Computed values

beta-silicon nitride [P6_3/m], P_Si, charge -2, spin 1/2, about C1 symmetry, nucleus: N with 3 Si at 1.72 to 1.75 Å, 3.04 Å from the atom with the most spin; HSE06 hybrid DFT (remark: this charge is never the stable one); ¹⁴N isotropic hyperfine coupling constant 4.28 MHz; ¹⁴N anisotropic hyperfine constant b (A∥ = a + 2b) 1.69 MHz; ¹⁴N nuclear quadrupole coupling constant -2.48 MHz; asymmetry parameter η 0.16; N↑ − N↓ in the atom's Voronoi cell 0.042 electrons; s-orbital spin population in the atom's PAW sphere 0.002 electrons